First-principles data

| formula | space group | case | method | remark | result |
|---|---|---|---|---|---|
| gaseous MoSF | - | name: fluorosulfidomolybdenum | binary-encounter-Bethe (BEB) theory on Hartree-Fock orbitals with an ωB97M-V threshold | not checked against measurements; Hartree-Fock's electronic state may differ from DFT's | 70 eV total electron ionisation (EI) cross-section 8.82 Å²; 100 eV total electron ionisation (EI) cross-section 8.64 Å²; 200 eV total electron ionisation (EI) cross-section 7.01 Å²; 500 eV total electron ionisation (EI) cross-section 4.22 Å²; 1000 eV total electron ionisation (EI) cross-section 2.59 Å² |
| bare Si(100), with buckled dimers (p(2×2)) | - | Cl atom (in CH3AlCl; bonded to Al) of reacted AlMe2Cl (split into CH3AlCl (on Si) and CH3 (on Si)), coverage 0.85 per nm² | r2SCAN ΔSCF on r2SCAN+rVV10 geometries | not checked against measurements; other products may be lower | core-level Cl 2p3/2 binding-energy shift (relative to Cl bonded to Al in gaseous AlMe2Cl) -1.99 eV; initial-state part of the Cl 2p3/2 shift (relative to Cl bonded to Al in gaseous AlMe2Cl) -0.22 eV; final-state (screening) part of the Cl 2p3/2 shift (relative to Cl bonded to Al in gaseous AlMe2Cl) -1.77 eV |
| beta-Si3N4 | P63/m | interstitial C, in its lowest form at each charge | hybrid DFT (HSE06) | the supercell may bias an open shell's anisotropy; not checked against measurements | ε(-1/-2) − E_VBM at ΔV/V = -1.5% (hydrostatic) 3.494 eV; ε(-1/-2) − E_VBM at ΔV/V = +1.5% (hydrostatic) 3.343 eV; (-1/-2) charge transition level above the VBM at -2% biaxial strain in the (001) plane 3.529 eV; (-1/-2) charge transition level above the VBM at +2% biaxial strain in the (001) plane 3.289 eV; (-1/-2) charge transition level above the VBM at -1% strain under uniaxial stress along [100], most favorable defect orientation 3.362 eV; (-1/-2) charge transition level above the VBM at +1% strain under uniaxial stress along [100], most favorable defect orientation 3.280 eV |
| clean (110) facet of Mo | - | reaction [O]* + Ru(tmm)(CO)3 → [O]Ru(tmm)(CO)2* + CO (Ru(tmm)(CO)3 = tricarbonyl(trimethylenemethane)ruthenium) at a full inhibitor layer of acetic acid (bound by AcOH → C2H3O* + O* + ½ H2; 3.9 per nm²), 1.54 nm² cell | optB88-vdW//r2SCAN+rVV10 | not checked against measurements; the separated products may be too high | net reaction energy with reactants and products at infinite separation 0.75 eV |
| the reaction TaCl5* + SiH3* → TaCl4* + SiH3Cl* on Si-terminated TaSi2(10-12) | - | - | optB88-vdW//rev-vdW-DF2 | the same calculation in rev-vdW-DF2 missed its lab check; the barrier may be far too high, as the path may not begin at the reactant's lowest pose; further bonds break past the saddle | E_act vs. separately adsorbed reactants 0.96 eV |
| SiCl4 adsorbed on bare NiAl(110) | - | coverage 1.08 per nm², reacted: split into SiCl3 (on Al and Ni) and Cl (on Al and Ni), 1 Si-Cl bond opened | rev-vdW-DF2 | the same calculation in r2SCAN+rVV10 missed its lab check; other products may be lower | ΔE_ads, reactive, from the gas phase (exothermic < 0) -1.46 eV |
| low-density amorphous InGaZnO4 (4.75 g/cm³) | - | Zn atom (bonded to 3 O and 1 H; to 4 O without the defect; 1.77 Å from the defect) at an O vacancy holding one H (charge -1; as H on metal; the missing O was bonded to 1 Ga and 3 Zn; nearest metals Ga at 1.7 Å, Zn at 1.8 Å, Zn at 2.1 Å, Ga at 3.7 Å and In at 3.7 Å) | HSE06 on r2SCAN geometries | such values missed their lab check; a learned potential made the glass; it may ionize in a larger cell; metals trap two of the electrons, and in HSE06 such forms are almost never as stable as charge +1 | C_Q (e²qQ/h) of ⁶⁷Zn -20.7 MHz |
| Co | P63/mmc | Ga substituting for Co at the basal ⟨a⟩ edge dislocation, Burgers vector 1/3⟨11-20⟩, line along ⟨1-100⟩, glide plane (0001), one defect per 8.7 Å of line | RPBE | the same calculation in r2SCAN missed its lab check in other metals | Eb to the dislocation, positive if attractive 0.20 eV |
| monoclinic O2Zr | P21/c | H at an interstitial site, net spin 0 μB at charge +1 and 1 μB at charge 0 | hybrid DFT (HSE06) | one charge is never the lowest (negative U); the host also self-traps holes; such energies were too low in their lab check | vertical photoluminescence energy for hole capture at charge 0 4.18 eV |
| amorphous HfO2 film surface with an areal OH density of 6.7/nm² | - | inhibitor layer of trimethoxy(phenyl)silane (bound by SiPh(OMe)3 + H* → SiC8H11O2* + CH4O), 1.19 nm² cell, 0.8 molecules per nm² | r2SCAN+rVV10 | one patch of a glass that a learned potential made; sensitive to the site | surface coverage θ from the molecules' van der Waals radii 0.41; largest pinhole diameter 6.7 Å; mean height of the topmost atoms of the molecules above the surface 3.9 Å |
| OH-terminated α-quartz SiO2(0001) with 9.7 OH nm⁻² as geminal silanols | - | surface Si atom (bonded to 3 O, and to O of the adsorbate; 1.0 Å below the adsorbate-free surface's top heavy atom) beside reacted atomic O (turned into HO2 (with OH from the slab, on Si)), coverage 0.70 per nm² | r2SCAN+rVV10 | other products may be lower | shortest Si–O bond 1.61 Å; longest Si–O bond length 1.62 Å; interatomic distance of the Si-O bond (substrate to adsorbate) 1.65 Å |
| a-InGaZnO (In:Ga:Zn = 2:1:3) | - | O atom (bonded to 2 In, 1 Ga and 1 Zn; 3.57 Å from the defect) at an O vacancy holding one H (charge +1; as H on metal; the missing O was bonded to 2 In and 2 Zn; nearest metals In at 1.9 Å, Zn at 1.9 Å, In at 2.4 Å, Zn at 2.4 Å and Zn at 3.7 Å) | LAK on r2SCAN geometries | such values missed their lab check; a learned potential made the glass | C_Q (e²qQ/h) of ¹⁷O -1.86 MHz |
| zinc-blende Si0.5Ge0.5 | - | Ge monovacancy paired with F at an interstitial site, an ordered alloy, net spin 0 μB at charge +1 and 1 μB at charge 0 | hybrid DFT (HSE06) | the same atoms are lower as another defect; one charge is never the lowest (negative U); such values missed their lab check | relaxation energy in charge state +1, from the equilibrium geometry of charge state 0 0.16 eV; S (q = +1, from the q = 0 geometry) 10; 1D effective phonon energy ħΩ, charge +1, +1/0 CCD 16 meV; relaxation energy in charge state 0, from the equilibrium geometry of charge state +1 0.17 eV; S (q = 0, from the q = +1 geometry) 11; 1D effective phonon energy ħΩ, charge 0, +1/0 CCD 16 meV |
| anatase O2Ti | I41/amd | substitutional Cu on the Ti site, charge +1, spin 2, about Cs symmetry, nucleus: O with 2 Ti at 1.92 Å and 1 Cu at 1.96 Å, 1.96 Å from the atom with the most spin | DD-PBE0 on HSE06 geometries | a lower, rearranged state exists | isotropic ¹⁷O hyperfine constant A_iso -12.6 MHz; ¹⁷O dipolar hyperfine coupling T (A∥ = a_iso + 2T) -9.33 MHz; net spin within the atom's Voronoi cell 0.225 electrons |
| MgCl⁻ formation through loss of neutral SH in DEA to gaseous MgCl(SH) | - | - | ωB97M-V//ωB97X-D3(BJ) | not checked against measurements | thermochemical threshold at 0 K 1.98 eV |
| reaction CoCp(CO)* → Co(CO)* + (Cp)* on Si-terminated CoSi2(111) | - | - | RPBE//rev-vdW-DF2 | - | Ea from the adsorbed reactant 0.10 eV |
| non-crystalline La2Si2O7 | - | reaction Si-O + H2O → Si-OH + H-O of one molecule with one Si-O bond, at one 1.64 Å bond picked as typical, with the attacked Si bonded to 4 O, and the leaving O to 1 Si and 2 La at angles of 95° and 118° to the bond | transition-state theory on r2SCAN+rVV10 | not checked against measurements; a learned potential made the glass; other bonds change too; may be several orders of magnitude too high; the search is unsure in glasses with a metal; the highest of 3 saddles; includes the molecule's move from another atom, where it may react more easily; rough, as the saddle's unstable mode wasn't resolved; a higher saddle may lie on the way; no tunnelling or back reaction | log10 of the rate constant in s⁻¹ from the pre-reaction complex at 25 °C -11.7 |
| amorphous Al2O3 film surface with an areal OH density of 7.2/nm² | - | reaction [C5H9O2]* + MoO2Cl2 → Cl* + [C5H9O2]MoO2Cl at a full inhibitor layer of pivalic acid (bound by tBuCOOH + OH* → C5H9O2* + H2O; 3.6 per nm²), less one molecule per cell,, 1.11 nm² cell | r2SCAN+rVV10 | not checked against measurements; one patch of a glass that a learned potential made; the slab has a lower form | net reaction energy with reactants and products at infinite separation 1.20 eV |
| AlRu | Pm-3m | free-standing (100) slab, 0.75 nm thick,, 5 atomic layers, both faces Al-terminated, 300 K, current along [010] | DFT (r2SCAN) | not checked against measurements | ballistic electrical conductance per unit width with a rigid -0.2 eV shift of the Fermi level 5.81 G₀/nm; ballistic electrical conductance per unit width with a rigid -0.1 eV shift of the Fermi level 5.10 G₀/nm; ballistic electrical conductance per unit width with a rigid +0.1 eV shift of the Fermi level 4.57 G₀/nm; ballistic electrical conductance per unit width with a rigid +0.2 eV shift of the Fermi level 4.40 G₀/nm |
| van der Waals stack of 6 WS2 monolayers arranged as AbA/BcB/AbA/BcB/AbA/BcB | - | sites lettered from the bottom, anions in capitals | DFT (LDA) | not checked against measurements | theoretical VBM–CBM gap 0.9 eV |
| the reaction SiH2I* → SiHI* + H* on Si-terminated Mo3Si(110) | - | - | harmonic transition-state theory on RPBE//rev-vdW-DF2 | - | 200 °C forward rate constant, log10(k/s⁻¹) 10.3; 300 °C forward rate constant, log10(k/s⁻¹) 10.8; 400 °C forward rate constant, log10(k/s⁻¹) 11.1; 300 °C reverse rate constant per site at unit coverages, log10(k/s⁻¹) 11.6 |
| W | Im-3m | Sn on W's site at the coherent twin boundary on (112) | RPBE on r2SCAN geometries | not checked against measurements | segregation energy at the site closest to the fault plane (negative = bound) -0.208 eV; E_seg at the most stable site near the fault, negative for binding -0.357 eV |
| aqueous conversion of [Zn(H2O)6]²⁺ (octahedral, singlet) to [Zn(H2O)5]²⁺ (trigonal bipyramidal, singlet) | - | balanced by liquid water | ωB97M-V/SMD//B3LYP-D4 with no outer waters | not checked against measurements | standard Gibbs free energy change at 25 °C 15.4 kJ mol⁻¹ |
| the transition state of the gas-phase protolysis Ir(EtCp)(cod) + HCOOH → Ir(HCOO)(cod) + EtCpH | - | singlet path; EtCpH: 1-ethylcyclopentadiene, cod: 1,5-cyclooctadiene | ωB97X-D3(BJ) | - | d(Ir–C) of the breaking bond 2.25 Å; breaking-bond Ir-C MBO 0.88; d(H–O) of the breaking bond 1.23 Å; breaking-bond H-O MBO 0.44; bond-forming Ir···O distance 2.14 Å; Mayer bond order of the forming Ir-O bond 0.36 |
| one Mg atom on free-standing graphene with a six-atom hole (one ring) whose 6 rim atoms are replaced by N | - | where it lands | r2SCAN+rVV10 | this method missed its lab check | out-of-plane distance from the center plane of the sheet 0.00 Å |
| Re_W defect in freestanding single-layer 2H-WSe2 at +4% biaxial strain | - | - | r2SCAN+rVV10 | depends on the cell's size; a lower bound, as the guest's own compounds aren't counted; not checked against measurements | formation enthalpy of the neutral defect, ΔHf(q = 0), W-rich, Re chemical potential set by hcp Re 1.33 eV; formation enthalpy of the neutral defect, ΔHf(q = 0), Se-rich, Re chemical potential set by hcp Re -0.16 eV |
| the aqueous equilibrium [MoO2F2(OH)(H2O)]⁻ + HF ⇌ [MoO2F3(H2O)]⁻ + H2O | - | - | ωB97M-V/SMD//B3LYP-D4 with 12 explicit outer waters | not checked against measurements, and ωB97M-V/SMD's mean absolute error on binding constants is 1.8 log units | logarithm of the equilibrium constant (log_10 K) at 25 °C 5.6; standard Gibbs energy of reaction (ΔrG°) at 25 °C -31.7 kJ mol⁻¹ |
| thermal ALD of CoSi on Co/Si-terminated CoSi(100) from Co(tmeda)Cl2, then Si2Cl6, then H2 | - | doses: 10 Pa for 2 s then 100 Pa for 10 s then 100 Pa for 10 s, with 5 s purges, tmeda: tetramethylethylenediamine | a mean-field microkinetic model on r2SCAN+rVV10//rev-vdW-DF2 (worse than guessing on published processes) | this model missed its lab check; growth from the precursor alone may be false; the precursor already loosens a ligand as it lands; the model has no sink for the precursor's carbon, so any that stays limits growth; some by-products' volatility is assumed; the slab's lower magnetic state isn't used; a dose's limit may be the assumed depth at some temperatures | ALD window start temperature (temperature scan 50 to 400 °C) 225 °C |
| the reaction MoCl5* → MoCl4* + Cl* on Si-terminated hexagonal MoSi2(10-11) | - | - | rev-vdW-DF2 | this method puts whole depositions too far uphill; the surface itself rearranges | reaction energy at infinite separation of the adsorbed species -0.60 eV |
| amorphous Ga-Zn oxide (Ga:Zn = 1:5) | - | Zn atom (bonded to 4 O; 3.81 Å from the defect) at an O vacancy holding one H (charge +1; as H on metal; the missing O was bonded to 1 Ga and 3 Zn; nearest metals Zn at 1.5 Å, Zn at 2.1 Å, Zn at 2.1 Å, Ga at 2.4 Å and Zn at 3.4 Å) | DFT (r2SCAN) | such values missed their lab check; a learned potential made the glass | C_Q (e²qQ/h) of ⁶⁷Zn 24.1 MHz; electric-field-gradient (EFG) asymmetry η 0.24 |
| a-InGaZnO (In:Ga:Zn = 4:1:1) | - | In atom (neighbours O at 2.08, 2.13, 2.19 and 2.22 Å; H at 1.80 Å; nearest metal Zn at 3.04 Å; 1.8 Å from the defect) at an O vacancy holding one H (charge +1; as H on metal; the missing O was bonded to 2 In, 1 Ga and 1 Zn; nearest metals In at 2.1 Å, Ga at 2.1 Å, In at 2.2 Å, Zn at 2.4 Å and Zn at 3.4 Å) | r2SCAN ΔSCF | not checked against measurements; a learned potential made the glass; without the cell's charged background, about 0.2 eV higher per unit of positive charge | In 3d chemical shift in binding energy, referenced to the average of all In sites in the defect-free film 0.27 eV |
| amorphous In-Zn oxide (In:Zn = 1:1) | - | O atom (bonded to 1 In and 2 Zn; 3.06 Å from the defect) at an O vacancy holding one H (charge +1; as H on metal; the missing O was bonded to 2 In and 1 Zn; nearest metals In at 2.0 Å, Zn at 2.1 Å, In at 2.2 Å, In at 3.1 Å and Zn at 3.7 Å) | DFT (r2SCAN) | not checked against measurements; a learned potential made the glass; without the cell's charged background, about 0.2 eV higher per unit of positive charge; with the core hole its sign may differ | initial-state O 1s core-level binding energy shift relative to the O average in the defect-free film -0.21 eV; O 1s binding energy shift in the initial-state approximation, relative to the same atom without the defect 0.15 eV |